Simulation summary

Y<sub>4</sub>AsPS<sub>2</sub> in P2/m was studied in r²SCAN, where its imaginary part of the dielectric constant due to interband transitions at 3 eV equals 5.4 and its imaginary part of the dielectric constant due to interband transitions at 5 eV equals 7.3.